Relaxed structures from a DFT study of Ru substituting for Al at the coincidence interface of Al3Sc(111) with O-terminated α-quartz SiO2(0001)

They can include metastable forms and reference structures, such as a clean host or a free molecule. Learned potentials proposed many of the starting structures, and made any amorphous part.

A periodic cell (Al59O48RuSc20Si20), relaxed in r2SCAN with the first 24 atoms held:
148
Lattice="8.6688 5.0049 0 -8.6688 5.0049 0 -0.9895 0.6145 26.0755" pbc="T T T"
Si -1.861 3.516 21.544
Si -6.321 6.066 21.567
Si 2.376 6.011 21.687
Si -1.43 8.113 21.749
O 2.099 2.583 21.96
O -2.145 4.993 22.058
O 1.904 7.372 22.425
O -1.345 9.436 22.685
O -1.459 2.54 22.798
O 2.559 5.065 23.048
O -6.461 5.19 22.994
O -0.917 7.055 22.97
Al 2.22 3.282 23.623
Al -2.137 5.674 23.707
Al 2.312 8.431 23.849
Sc 6.624 5.895 24.072
Al -0.446 3.307 24.202
Sc 0.767 5.935 24.161
Al -0.732 8.459 24.285
Al -3.807 3.241 24.42
Al 3.835 5.717 24.376
Sc -4.898 5.806 24.434
Al -7.719 5.936 24.428
Al -3.647 8.241 24.405
Sc -1.062 3.627 0.384
Al 3.337 6.059 0.416
Sc 1.833 8.515 0.433
Al 0.358 1.097 0.5
Al 1.858 3.62 0.485
Al 0.381 6.072 0.492
Al -1.098 8.603 0.47
Sc 4.694 3.537 0.648
Al -3.946 3.579 0.634
Al -5.402 6.051 0.569
Al -2.521 6.102 0.612
Al 6.2 6.052 0.566
Al -1.042 1.934 2.848
Al 0.385 4.427 2.846
Al 0.394 9.443 2.846
Sc 1.842 1.933 2.864
Al -5.396 4.415 2.88
Al -2.484 4.406 2.884
Al 3.266 4.434 2.888
Al 6.177 4.429 2.923
Al -3.936 6.914 2.93
Sc -1.047 6.946 2.861
Al 1.837 6.923 2.853
Sc 4.724 6.907 2.895
Al -2.482 2.77 5.248
Al 0.414 2.785 5.232
Al -6.82 5.295 5.203
Sc -3.929 5.266 5.246
Al -1.039 5.283 5.217
Sc 1.854 5.285 5.227
Sc 7.633 5.286 5.234
Al 0.403 7.781 5.197
Al 3.317 7.761 5.241
Al 3.299 2.784 5.253
Al 4.744 5.27 5.267
Al -2.481 7.776 5.26
Al 0.415 6.132 7.541
Sc 1.864 8.651 7.497
Al 0.407 1.133 7.601
Al -3.917 3.616 7.628
Sc -1.039 3.646 7.579
Al 1.847 3.658 7.609
Al -5.364 6.137 7.582
Al -2.488 6.113 7.588
Al 3.304 6.124 7.623
Al 6.174 6.127 7.635
Al -1.03 8.635 7.581
Sc 4.749 3.625 7.682
Al 1.865 7.218 9.828
Al -1.033 1.923 9.906
Al -5.346 4.456 9.917
Al -3.866 6.747 9.906
Sc -0.923 6.9 9.908
Al 0.45 9.542 9.89
Sc 1.931 2.057 9.973
Al 0.254 4.347 10.035
Al -2.488 4.365 10.118
Al 6.441 4.485 10.073
Sc 4.711 6.862 10.083
Al 3.967 4.121 10.677
Ru 2.016 5.373 11.255
Al -6.872 5.288 12.091
Al -2.359 7.316 12.069
Sc -4.163 4.716 12.556
Al 2.556 7.422 12.553
Al 2.084 3.319 12.671
Al 0.151 6.234 12.667
Sc -0.787 1.657 12.773
O -8.31 5.074 13.306
O -3.402 6.558 13.302
O -4.578 2.855 13.462
O 0.504 3.056 13.582
O 6.24 6.355 13.749
O 1.153 7.646 13.775
O 3.197 3.071 14.017
O -0.68 5.379 13.978
Si 4.926 6.872 14.5
Si -4.333 7.121 14.53
Si 0.511 8.969 14.502
Si 0.127 4.208 14.7
O 3.904 5.739 15.045
O -4.923 5.701 15.109
O -0.921 8.549 15.107
O 1.425 4.817 15.428
O -3.386 7.798 15.636
O -0.721 3.326 15.738
O -7.302 4.711 15.664
O -3.321 2.779 15.774
Si 2.736 5.417 16.123
Si -5.98 5.398 16.311
Si -2.008 8.303 16.279
Si -2.04 3.226 16.637
O 2.332 6.819 16.856
O 6.359 4.698 17.029
O -6.225 6.779 17.133
O 3.24 4.336 17.222
O -2.359 4.689 17.216
O -5.375 4.297 17.311
O -1.473 7.204 17.336
O -1.671 2.145 17.779
Si 2.837 7.894 17.949
Si 2.817 3.043 18.096
Si -1.674 5.816 18.14
Si 6.939 5.605 18.231
O -0.22 5.323 18.632
O -0.277 10.015 18.597
O 4.127 7.276 18.68
O 1.527 3.401 18.995
O 1.658 8.209 19.011
O -4.608 7.711 19.081
O -2.675 5.981 19.385
O 5.958 5.574 19.529
Si 0.484 4.375 19.742
Si 0.591 9.206 19.692
Si 4.867 6.688 19.977
Si -3.765 6.853 20.173
O -0.621 3.483 20.491
O -0.387 8.229 20.537
O -7.354 5.343 20.569
O -3.147 2.883 20.803
O 1.205 5.378 20.8
O 3.769 5.972 20.915
O -4.805 5.907 20.987
O -2.915 7.805 21.192

A periodic cell (Al59O48RuSc20Si20), relaxed in r2SCAN with the first 24 atoms held:
148
Lattice="8.6688 5.0049 0 -8.6688 5.0049 0 -0.9895 0.6145 26.0755" pbc="T T T"
Si -1.861 3.516 21.544
Si -6.321 6.066 21.567
Si 2.376 6.011 21.687
Si -1.43 8.113 21.749
O 2.099 2.583 21.96
O -2.145 4.993 22.058
O 1.904 7.372 22.425
O -1.345 9.436 22.685
O -1.459 2.54 22.798
O 2.559 5.065 23.048
O -6.461 5.19 22.994
O -0.917 7.055 22.97
Al 2.22 3.282 23.623
Al -2.137 5.674 23.707
Al 2.312 8.431 23.849
Sc 6.624 5.895 24.072
Al -0.446 3.307 24.202
Sc 0.767 5.935 24.161
Al -0.732 8.459 24.285
Al -3.807 3.241 24.42
Al 3.835 5.717 24.376
Sc -4.898 5.806 24.434
Al -7.719 5.936 24.428
Al -3.647 8.241 24.405
Sc -1.079 3.609 0.404
Al 3.318 6.044 0.434
Sc 1.814 8.502 0.446
Al 0.341 1.081 0.515
Al 1.836 3.608 0.51
Al 0.364 6.058 0.508
Al -1.115 8.585 0.485
Al -5.418 6.029 0.59
Al 6.176 6.038 0.585
Al -2.537 6.086 0.628
Sc 4.673 3.518 0.66
Al -3.964 3.56 0.65
Al -1.077 1.907 2.874
Sc 1.808 1.905 2.897
Al -5.436 4.383 2.919
Al -2.512 4.379 2.921
Al 0.35 4.397 2.882
Al 3.227 4.406 2.919
Sc -1.077 6.916 2.895
Al 1.803 6.892 2.885
Sc 4.686 6.878 2.935
Al 0.358 9.415 2.88
Al 6.133 4.398 2.954
Al -3.971 6.882 2.954
Al 0.358 7.749 5.248
Al -2.518 2.745 5.282
Al 3.248 2.749 5.288
Al 0.355 2.752 5.275
Al -6.874 5.247 5.255
Sc -3.975 5.222 5.287
Al -1.079 5.246 5.271
Al 4.682 5.236 5.319
Sc 1.809 5.259 5.293
Sc 7.573 5.256 5.261
Al -2.54 7.741 5.289
Al 3.262 7.728 5.307
Al 0.314 1.048 7.642
Al 1.777 3.594 7.63
Al -2.571 6.05 7.632
Al -5.432 6.056 7.623
Al -1.106 8.588 7.578
Sc 1.79 8.586 7.57
Al -3.977 3.565 7.687
Sc -1.084 3.591 7.652
Sc 4.639 3.57 7.71
Al 0.398 6.103 7.704
Al 6.095 6.083 7.668
Al 3.135 6.08 7.905
Sc 1.811 1.96 9.905
Al 6.28 4.462 9.941
Sc -1.139 6.902 9.888
Al -1.041 1.905 10.025
Al -5.548 4.269 9.979
Al 0.437 4.564 10.045
Al -4.01 6.839 10.032
Al 0.382 9.29 9.96
Sc 4.75 6.936 10.12
Al -2.441 4.347 10.186
Ru 1.676 6.899 10.202
Al 3.088 4.642 10.4
Al -7.034 5.421 12.083
Al -2.455 7.533 12.198
Al 5.169 4.871 12.283
Al 2.45 7.904 12.314
Al 0.083 6.699 12.363
Al 2.317 2.98 12.492
Sc -4.212 4.883 12.451
Sc -0.9 1.952 12.869
O 0.718 3.267 13.327
O -4.726 2.995 13.407
O -8.492 5.297 13.353
O -3.311 6.471 13.429
O 5.805 6.171 13.516
O 1.095 7.873 13.632
O -0.365 5.603 13.673
O 3.274 3.077 13.979
Si 0.183 4.34 14.431
Si 4.642 6.92 14.409
Si 0.417 9.114 14.462
Si -4.293 7.104 14.569
O 3.577 5.825 14.945
O -1.015 3.345 15.029
O -4.976 5.733 15.142
O -0.961 8.576 15.098
O 1.214 4.738 15.601
O -7.39 4.807 15.648
O -3.394 2.678 15.686
O -3.417 7.797 15.718
Si 2.565 5.425 16.159
Si -2.011 3.208 16.329
Si -6.051 5.437 16.312
Si -2.014 8.308 16.296
O 2.214 6.814 16.924
O -2.174 4.662 16.986
O 6.352 4.703 17.032
O 3.208 4.355 17.19
O -6.278 6.8 17.161
O -5.445 4.293 17.26
O -1.445 7.198 17.323
O -1.454 2.141 17.413
Si 2.787 7.917 17.959
Si 2.811 3.067 18.097
Si 7.009 5.692 18.121
Si -1.665 5.774 18.059
O -0.24 5.323 18.65
O 4.119 7.341 18.645
O -0.244 10.061 18.555
O 1.539 3.436 19.012
O -4.592 7.734 19.049
O 1.657 8.248 19.056
O -2.776 5.877 19.224
O 6.038 5.784 19.419
Si 0.573 9.252 19.695
Si 0.472 4.381 19.759
Si 4.854 6.756 19.949
Si -3.764 6.809 20.105
O -0.64 3.464 20.468
O -0.403 8.271 20.526
O -7.391 5.387 20.579
O -3.187 2.926 20.828
O 1.182 5.381 20.822
O -4.824 5.898 20.933
O 3.752 5.983 20.853
O -2.87 7.733 21.111

A periodic cell (Al59O48RuSc20Si20), relaxed in r2SCAN with the first 24 atoms held:
148
Lattice="8.6688 5.0049 0 -8.6688 5.0049 0 -0.9895 0.6145 26.0755" pbc="T T T"
Si -1.861 3.516 21.544
Si -6.321 6.066 21.567
Si 2.376 6.011 21.687
Si -1.43 8.113 21.749
O 2.099 2.583 21.96
O -2.145 4.993 22.058
O 1.904 7.372 22.425
O -1.345 9.436 22.685
O -1.459 2.54 22.798
O 2.559 5.065 23.048
O -6.461 5.19 22.994
O -0.917 7.055 22.97
Al 2.22 3.282 23.623
Al -2.137 5.674 23.707
Al 2.312 8.431 23.849
Sc 6.624 5.895 24.072
Al -0.446 3.307 24.202
Sc 0.767 5.935 24.161
Al -0.732 8.459 24.285
Al -3.807 3.241 24.42
Al 3.835 5.717 24.376
Sc -4.898 5.806 24.434
Al -7.719 5.936 24.428
Al -3.647 8.241 24.405
Sc -1.075 3.586 0.407
Al 3.322 6.018 0.44
Sc 1.82 8.477 0.449
Al 0.35 1.058 0.521
Al 1.841 3.582 0.51
Al 0.37 6.032 0.509
Al -1.107 8.561 0.488
Al -3.96 3.534 0.649
Al -5.41 6 0.595
Al 6.181 6.015 0.586
Al -2.53 6.063 0.625
Sc 4.68 3.493 0.661
Al -1.061 1.864 2.884
Sc 1.823 1.862 2.904
Al -5.426 4.335 2.921
Al -2.503 4.333 2.917
Al 0.362 4.356 2.881
Al 3.24 4.364 2.919
Al 1.815 6.849 2.891
Sc 4.699 6.834 2.937
Sc -1.065 6.871 2.896
Al 0.377 9.366 2.884
Al 6.153 4.356 2.951
Al -3.958 6.834 2.956
Al -2.499 2.676 5.286
Al 0.375 2.689 5.269
Al 3.261 2.673 5.291
Sc -3.958 5.148 5.288
Al -6.853 5.168 5.261
Al -1.064 5.178 5.28
Sc 1.828 5.187 5.29
Al 4.708 5.184 5.328
Sc 7.601 5.186 5.259
Al -2.509 7.667 5.293
Al 0.386 7.684 5.26
Al 3.265 7.664 5.308
Al 0.333 0.978 7.607
Al -5.399 5.968 7.601
Al 0.371 5.993 7.63
Al -1.085 8.503 7.617
Al -3.968 3.462 7.696
Sc -1.061 3.518 7.653
Sc 4.71 3.472 7.652
Al 1.857 3.564 7.704
Al -2.558 5.968 7.662
Al 6.138 6.003 7.664
Sc 1.8 8.471 7.654
Al 3.237 5.929 7.879
Sc 1.803 1.819 9.835
Sc -1.058 6.79 9.919
Al -1.067 1.766 9.966
Al -5.426 4.324 9.961
Al 6.094 4.326 10.044
Al 0.533 4.358 10.042
Al -4.047 6.911 10.044
Al 0.349 9.301 10.017
Ru 3.264 4.351 10.196
Sc 4.734 6.879 10.153
Al -2.356 4.232 10.268
Al 1.865 6.604 10.337
Al -7.084 5.491 12.116
Al 2.278 3.158 12.233
Al -2.419 7.534 12.158
Al 4.687 4.606 12.339
Sc -4.196 4.888 12.434
Al 0.028 6.726 12.543
Al 2.386 8.071 12.46
Sc -1.019 1.974 12.781
O 0.776 3.275 13.293
O -8.572 5.375 13.373
O 5.55 6.06 13.359
O -3.326 6.48 13.424
O -4.783 3.086 13.52
O 3.539 3.401 13.611
O 1.017 7.94 13.744
O -0.345 5.594 13.816
Si 4.575 6.889 14.38
Si -4.336 7.249 14.442
Si 0.223 4.272 14.453
Si 0.308 9.214 14.501
O -0.981 3.261 15.003
O 3.476 5.853 14.963
O -5.283 6.048 15.001
O -1.081 8.655 15.089
O -3.339 2.56 15.642
O 1.231 4.629 15.663
O -7.54 4.918 15.708
O -3.524 7.873 15.672
Si 2.528 5.427 16.21
Si -1.989 3.144 16.297
Si -6.152 5.537 16.275
Si -2.11 8.325 16.288
O -2.172 4.603 16.948
O -5.448 4.302 17.046
O 2.17 6.813 16.973
O 6.276 4.681 17.09
O 3.222 4.377 17.229
O -1.541 7.156 17.243
O -6.309 6.806 17.261
O -1.436 2.108 17.404
Si 2.796 7.991 17.895
Si -1.711 5.743 18.016
Si 2.804 3.099 18.145
Si 6.974 5.685 18.137
O -0.283 5.352 18.649
O 4.136 7.456 18.61
O -0.289 10.05 18.575
O 1.528 3.493 19.033
O 1.699 8.371 19.006
O -4.599 7.763 19.087
O -2.832 5.852 19.173
O 5.999 5.825 19.421
Si 0.567 9.277 19.702
Si 0.442 4.421 19.765
Si 4.823 6.817 19.924
Si -3.769 6.795 20.099
O -0.657 3.472 20.452
O -0.374 8.265 20.539
O -7.419 5.421 20.589
O -3.207 2.946 20.844
O 1.149 5.403 20.843
O 3.71 6.019 20.792
O -4.829 5.885 20.928
O -2.85 7.709 21.09

A periodic cell (Al59O48RuSc20Si20), relaxed in r2SCAN with the first 24 atoms held:
148
Lattice="8.6688 5.0049 0 -8.6688 5.0049 0 -0.9895 0.6145 26.0755" pbc="T T T"
Si -1.861 3.516 21.544
Si -6.321 6.066 21.567
Si 2.376 6.011 21.687
Si -1.43 8.113 21.749
O 2.099 2.583 21.96
O -2.145 4.993 22.058
O 1.904 7.372 22.425
O -1.345 9.436 22.685
O -1.459 2.54 22.798
O 2.559 5.065 23.048
O -6.461 5.19 22.994
O -0.917 7.055 22.97
Al 2.22 3.282 23.623
Al -2.137 5.674 23.707
Al 2.312 8.431 23.849
Sc 6.624 5.895 24.072
Al -0.446 3.307 24.202
Sc 0.767 5.935 24.161
Al -0.732 8.459 24.285
Al -3.807 3.241 24.42
Al 3.835 5.717 24.376
Sc -4.898 5.806 24.434
Al -7.719 5.936 24.428
Al -3.647 8.241 24.405
Sc -1.071 3.604 0.402
Al 3.331 6.035 0.433
Sc 1.824 8.491 0.448
Al 0.352 1.072 0.519
Al 1.845 3.599 0.511
Al 0.372 6.046 0.508
Al -1.105 8.58 0.485
Al -3.954 3.555 0.649
Al -5.41 6.023 0.592
Al 6.188 6.031 0.582
Al -2.529 6.079 0.625
Sc 4.685 3.512 0.663
Al -1.055 1.892 2.879
Sc 1.827 1.888 2.906
Al -5.421 4.366 2.917
Al -2.499 4.364 2.918
Al 0.371 4.384 2.878
Al 3.249 4.392 2.918
Al 6.162 4.388 2.949
Sc -1.063 6.903 2.89
Al 1.821 6.878 2.885
Sc 4.708 6.863 2.927
Al 0.382 9.396 2.88
Al -3.952 6.868 2.953
Al 0.385 7.723 5.249
Al -2.502 2.717 5.287
Al 0.39 2.721 5.282
Al 3.281 2.726 5.281
Al -6.849 5.215 5.261
Sc -3.953 5.2 5.284
Al -1.056 5.225 5.272
Sc 1.834 5.228 5.279
Al 4.728 5.221 5.316
Sc 7.612 5.233 5.261
Al -2.505 7.722 5.294
Al 3.278 7.711 5.291
Sc -1.062 3.57 7.648
Al 1.84 3.587 7.622
Al -5.407 6.032 7.592
Al -2.527 6.028 7.641
Al 0.373 6.04 7.641
Sc 1.816 8.524 7.628
Al -1.057 8.554 7.592
Al 0.325 1.048 7.675
Sc 4.723 3.548 7.715
Al -3.964 3.554 7.675
Al 3.289 6.046 7.69
Al 6.182 6.094 7.714
Ru -0.981 1.92 9.946
Sc 1.886 1.932 9.88
Al 6.403 4.622 9.949
Sc -1.078 6.899 9.919
Al 0.347 9.499 9.935
Al -5.457 4.365 9.966
Al -3.945 6.73 9.97
Al 0.358 4.317 10.095
Sc 4.663 6.923 10.072
Al 3.256 4.417 10.223
Al 1.751 6.795 10.183
Al -2.355 4.194 10.28
Al -7.071 5.437 12.086
Al -2.587 7.61 12.101
Al 5.123 4.965 12.217
Al 2.418 8.001 12.433
Sc -0.961 2.015 12.48
Al 2.233 3.021 12.461
Sc -4.207 4.891 12.468
Al -0.111 6.753 12.559
O 0.617 3.378 13.206
O -8.537 5.368 13.303
O 5.776 6.247 13.404
O -3.385 6.557 13.374
O -4.769 3.058 13.507
O 1 7.91 13.669
O -0.517 5.634 13.835
O 3.188 3.117 13.944
Si 0.15 4.336 14.447
Si 4.68 6.946 14.407
Si 0.341 9.223 14.445
Si -4.361 7.163 14.535
O 3.655 5.816 14.947
O -5.011 5.782 15.121
O -1.038 8.681 15.075
O -0.904 3.322 15.175
O 1.289 4.754 15.506
O -7.432 4.872 15.627
O -3.326 2.663 15.683
O -3.473 7.864 15.67
Si 2.607 5.425 16.13
Si -6.076 5.461 16.297
Si -2.068 8.341 16.275
Si -1.973 3.194 16.384
O 2.239 6.808 16.901
O -2.209 4.643 17.035
O 6.307 4.701 17.076
O -5.467 4.289 17.211
O 3.211 4.355 17.183
O -6.282 6.803 17.181
O -1.488 7.191 17.253
O -1.468 2.133 17.496
Si 2.795 7.917 17.937
Si -1.687 5.793 18.048
Si 2.797 3.083 18.101
Si 6.992 5.673 18.162
O 4.13 7.357 18.638
O -0.259 10.03 18.567
O -0.257 5.369 18.655
O 1.513 3.466 18.992
O 1.667 8.243 19.04
O -4.621 7.762 19.077
O -2.785 5.924 19.221
O 6.026 5.764 19.463
Si 0.581 9.235 19.697
Si 0.454 4.409 19.75
Si 4.849 6.764 19.951
Si -3.776 6.834 20.113
O -0.648 3.479 20.46
O -0.39 8.254 20.535
O -7.382 5.377 20.575
O -3.193 2.931 20.834
O 1.175 5.386 20.828
O 3.743 5.992 20.847
O -4.821 5.904 20.942
O -2.877 7.75 21.123

A periodic cell (Al59O48RuSc20Si20), relaxed in r2SCAN with the first 24 atoms held:
148
Lattice="8.6688 5.0049 0 -8.6688 5.0049 0 -0.9895 0.6145 26.0755" pbc="T T T"
Si -1.861 3.516 21.544
Si -6.321 6.066 21.567
Si 2.376 6.011 21.687
Si -1.43 8.113 21.749
O 2.099 2.583 21.96
O -2.145 4.993 22.058
O 1.904 7.372 22.425
O -1.345 9.436 22.685
O -1.459 2.54 22.798
O 2.559 5.065 23.048
O -6.461 5.19 22.994
O -0.917 7.055 22.97
Al 2.22 3.282 23.623
Al -2.137 5.674 23.707
Al 2.312 8.431 23.849
Sc 6.624 5.895 24.072
Al -0.446 3.307 24.202
Sc 0.767 5.935 24.161
Al -0.732 8.459 24.285
Al -3.807 3.241 24.42
Al 3.835 5.717 24.376
Sc -4.898 5.806 24.434
Al -7.719 5.936 24.428
Al -3.647 8.241 24.405
Sc -1.098 3.587 0.406
Al 3.299 6.021 0.434
Sc 1.795 8.479 0.449
Al 0.323 1.054 0.52
Al 1.813 3.584 0.509
Al 0.339 6.035 0.504
Al -1.132 8.564 0.488
Al -3.988 3.53 0.639
Al -5.434 6.001 0.594
Al 6.157 6.017 0.583
Al -2.559 6.063 0.63
Sc 4.651 3.495 0.653
Al -1.111 1.862 2.885
Sc 1.772 1.858 2.9
Al -5.472 4.337 2.907
Al -2.548 4.329 2.913
Al 0.313 4.354 2.875
Al 3.189 4.366 2.906
Al 6.111 4.361 2.946
Al -4.005 6.84 2.946
Sc 4.651 6.834 2.923
Sc -1.114 6.875 2.901
Al 1.764 6.859 2.887
Al 0.326 9.37 2.886
Al -2.574 2.668 5.284
Al 0.296 2.68 5.272
Al 3.193 2.676 5.272
Al -6.928 5.167 5.261
Sc -4.025 5.162 5.264
Al -1.134 5.165 5.265
Sc 1.75 5.186 5.268
Al 4.644 5.183 5.302
Sc 7.529 5.183 5.283
Al -2.568 7.675 5.3
Al 0.311 7.69 5.264
Al 3.19 7.678 5.279
Al 0.261 0.971 7.645
Al -4.045 3.508 7.635
Al 1.725 3.536 7.643
Sc 4.592 3.483 7.625
Al -5.492 5.996 7.597
Al -2.609 5.966 7.617
Al 0.288 6.002 7.61
Sc -1.157 3.476 7.666
Al 3.173 6.003 7.667
Al -1.203 8.538 7.728
Sc 1.729 8.493 7.653
Al 6.05 5.924 7.768
Sc 1.719 1.885 9.893
Sc -1.092 6.725 9.927
Al -3.989 6.821 9.919
Al -1.281 1.628 10.042
Ru 6.064 4.2 9.995
Al -5.54 4.396 9.959
Sc 4.512 6.999 9.984
Al 0.142 9.333 10.027
Al 0.288 4.305 10.129
Al -2.528 4.276 10.164
Al 3.347 4.357 10.165
Al 1.706 6.747 10.203
Al 5.51 5.357 11.986
Al -2.452 7.691 11.995
Al -7.076 5.396 12.087
Al 2.239 3.047 12.386
Sc -4.192 4.965 12.422
Al 2.511 7.973 12.424
Al -0.063 6.743 12.581
Sc -0.758 2.08 12.834
O 0.736 3.458 13.318
O -3.363 6.713 13.251
O -8.469 5.348 13.406
O -4.671 3.082 13.502
O 5.934 6.266 13.536
O 1.098 7.88 13.698
O 3.287 3.252 13.805
O -0.481 5.678 13.911
Si 4.739 6.966 14.427
Si -4.317 7.275 14.448
Si 0.216 4.408 14.534
Si 0.451 9.171 14.507
O 3.695 5.853 14.966
O -0.869 3.317 15.148
O -4.971 5.893 15.052
O -0.929 8.64 15.133
O 1.32 4.804 15.625
O -3.424 7.946 15.599
O -3.302 2.702 15.717
O -7.321 4.852 15.667
Si 2.665 5.503 16.175
Si -5.979 5.531 16.277
Si -2.04 8.383 16.277
Si -1.938 3.224 16.388
O 2.3 6.916 16.884
O -2.137 4.696 16.989
O 6.336 4.774 17.025
O -6.225 6.889 17.128
O -5.349 4.393 17.227
O 3.27 4.445 17.243
O -1.535 7.249 17.31
O -1.429 2.183 17.512
Si 2.852 8.02 17.931
Si 2.824 3.14 18.105
Si -1.684 5.824 18.061
Si 7.001 5.713 18.154
O 4.159 7.421 18.646
O -0.265 10.051 18.568
O -0.255 5.41 18.674
O 1.514 3.495 18.971
O 1.695 8.324 19.009
O -4.614 7.775 19.087
O -2.807 5.897 19.214
O 6.017 5.781 19.44
Si 0.578 9.259 19.696
Si 0.451 4.421 19.751
Si 4.846 6.778 19.95
Si -3.777 6.826 20.113
O -0.657 3.484 20.443
O -0.381 8.261 20.532
O -7.401 5.4 20.583
O 1.168 5.382 20.839
O 3.727 5.994 20.818
O -3.198 2.924 20.856
O -4.826 5.897 20.935
O -2.869 7.74 21.112

A periodic cell (Al59O48RuSc20Si20), relaxed in r2SCAN with the first 24 atoms held:
148
Lattice="8.6688 5.0049 0 -8.6688 5.0049 0 -0.9895 0.6145 26.0755" pbc="T T T"
Si -1.861 3.516 21.544
Si -6.321 6.066 21.567
Si 2.376 6.011 21.687
Si -1.43 8.113 21.749
O 2.099 2.583 21.96
O -2.145 4.993 22.058
O 1.904 7.372 22.425
O -1.345 9.436 22.685
O -1.459 2.54 22.798
O 2.559 5.065 23.048
O -6.461 5.19 22.994
O -0.917 7.055 22.97
Al 2.22 3.282 23.623
Al -2.137 5.674 23.707
Al 2.312 8.431 23.849
Sc 6.624 5.895 24.072
Al -0.446 3.307 24.202
Sc 0.767 5.935 24.161
Al -0.732 8.459 24.285
Al -3.807 3.241 24.42
Al 3.835 5.717 24.376
Sc -4.898 5.806 24.434
Al -7.719 5.936 24.428
Al -3.647 8.241 24.405
Sc -1.082 3.608 0.397
Al 3.315 6.04 0.43
Sc 1.812 8.497 0.445
Al 0.341 1.076 0.515
Al 1.834 3.603 0.504
Al 0.358 6.053 0.499
Al -1.115 8.583 0.482
Al -3.969 3.555 0.644
Al -5.42 6.024 0.591
Al 6.176 6.034 0.579
Al -2.543 6.081 0.627
Sc 4.671 3.514 0.657
Al -1.079 1.904 2.868
Sc 1.808 1.895 2.898
Al -5.436 4.376 2.912
Al -2.521 4.369 2.914
Al 0.348 4.393 2.866
Al 3.227 4.396 2.909
Al 6.141 4.396 2.934
Sc -1.081 6.91 2.89
Al 1.803 6.888 2.878
Sc 4.684 6.868 2.918
Al 0.361 9.406 2.873
Al -3.974 6.873 2.954
Al 0.351 2.739 5.246
Al -1.094 5.23 5.247
Sc 7.583 5.245 5.248
Al 0.359 7.744 5.24
Al -2.538 2.729 5.269
Al 3.243 2.726 5.288
Al -6.872 5.225 5.256
Sc -3.987 5.205 5.3
Sc 1.799 5.244 5.266
Al 4.689 5.22 5.295
Al -2.547 7.728 5.284
Al 3.253 7.719 5.286
Al 0.337 1.055 7.603
Sc -1.091 3.581 7.599
Al 1.795 3.611 7.613
Al -2.554 6.052 7.619
Al 0.35 6.076 7.617
Al 6.116 6.074 7.631
Sc 1.798 8.549 7.599
Al -1.09 8.573 7.576
Sc 4.662 3.54 7.703
Al -5.448 6.011 7.676
Al 3.261 6.073 7.679
Al -4.015 3.607 7.785
Al -1.054 1.859 9.936
Sc 1.775 2.029 9.888
Al 6.289 4.465 9.924
Sc -1.133 6.886 9.903
Al 0.381 9.399 9.894
Al 0.358 4.457 10.05
Al -4.042 6.567 9.971
Al -2.418 4.293 10.109
Al 1.772 6.912 10.099
Sc 4.698 6.911 10.054
Al 3.222 4.464 10.213
Ru -5.621 4.38 10.447
Al -7.104 5.539 12.011
Al -2.618 7.632 12.082
Al 5.156 5.03 12.232
Al 2.192 3.115 12.447
Sc -3.943 4.718 12.413
Al 2.57 7.892 12.369
Al -0.092 6.792 12.51
Sc -0.888 2.068 12.748
O 0.611 3.489 13.263
O -8.419 5.386 13.342
O -3.434 6.526 13.304
O 5.851 6.233 13.534
O -4.711 3.058 13.563
O 1.114 7.973 13.566
O 3.129 3.051 13.945
O -0.486 5.765 13.884
Si 0.124 4.44 14.493
Si 4.693 6.921 14.475
Si -4.362 7.143 14.493
Si 0.436 9.197 14.451
O 3.625 5.804 14.959
O -0.991 3.382 15.105
O -0.942 8.642 15.059
O -4.959 5.779 15.164
O -7.361 4.839 15.649
O 1.24 4.772 15.601
O -3.427 7.9 15.563
O -3.354 2.628 15.778
Si 2.594 5.44 16.166
Si -2.035 8.341 16.22
Si -6.027 5.469 16.332
Si -1.979 3.194 16.398
O 2.248 6.842 16.909
O 6.352 4.713 17.012
O -2.195 4.638 17.054
O 3.223 4.371 17.203
O -6.274 6.82 17.188
O -1.508 7.189 17.225
O -5.431 4.318 17.277
O -1.398 2.128 17.465
Si 2.813 7.931 17.964
Si 2.796 3.097 18.115
Si 7.018 5.667 18.13
Si -1.688 5.809 18.052
O 4.143 7.346 18.643
O -0.244 10.011 18.552
O -0.256 5.4 18.663
O 1.502 3.483 18.986
O -4.627 7.777 19.094
O 1.682 8.238 19.067
O -2.791 5.94 19.216
O 6.037 5.757 19.421
Si 0.585 9.233 19.703
Si 0.448 4.424 19.752
Si 4.861 6.743 19.949
Si -3.78 6.84 20.12
O -0.655 3.488 20.45
O -0.395 8.254 20.53
O -7.389 5.384 20.575
O -3.183 2.909 20.833
O 1.171 5.391 20.831
O 3.745 5.977 20.841
O -4.823 5.9 20.938
O -2.88 7.753 21.127
